First-principles data

Q: What does r2SCAN+U give for O₁₉Sr₈V₆ [C2, no. 5]?
A: The Nv at room temperature is 6.4e+19 per cm³, the energy separation to the next valence band of the same spin is 0.26 eV and the absolute VBM↑–VBM↓ separation is 0.29 eV.